First-principles data

P6_3/mmc Cd(0001)/Fm-3m HfO2(111) interface by r2SCAN+rVV10 with HSE06 band edges (remark: this method failed a lab check: a barrier's change between two metals on one substrate) -> electron barrier 1.23 eV, hole barrier 4.20 eV